Computed values

vacuum-separated Hf₀.₅Zr₀.₅O₂ (101) slab containing 6 cation planes and constructed from the tetragonal structure (space group P42/nmc), indices on a 3.6×3.6×5.2 Å cell, alternating Hf and Zr planes, no adsorbates, 2 In substituting Hf plus 1 O vacancy per 45 Å² supercell, dopants in the mid-film layers
functional: r²SCAN on r²SCAN+rVV10 geometries
remark: not checked against measurements; the doped film is only metastable; includes a rearrangement of a face
incorporation energy per In dopant from C-type In₂O₃, with monoclinic HfO₂ as by-product: 0.528 eV per In
absolute value of the change in the vacuum potential jump on dopant incorporation: 0.33 eV

(101̄0) slab in vacuum with 6 cation layers cleaved from bulk wurtzite AlN (space group P6_3mc), 1 In (on Al) per 92 Å² 3×2 cell, clean faces, dopants in the first cation layer
functional: LDA on r²SCAN+rVV10 geometries
remark: not checked against measurements
solution energy (taking up wurtzite InN and giving off wurtzite AlN): -0.145 eV per In
E_vac offset change vs. undoped film (dopant-side face − far face): -0.13 eV

vacuum-separated ZrO₂ (101) slab containing 6 cation planes and constructed from the tetragonal structure (space group P42/nmc), bare slab with 2 In replacing surface-layer Zr and 1 oxygen vacancy per 45 Å² in-plane cell, indices in the 3.6 × 3.6 × 5.2 Å basis
functional: r²SCAN on r²SCAN+rVV10 geometries
remark: not checked against measurements
incorporation energy per In dopant from C-type In₂O₃, with monoclinic ZrO₂ as by-product: 0.095 eV per In
E_vac offset change vs. undoped film (dopant-side face − far face): -0.09 eV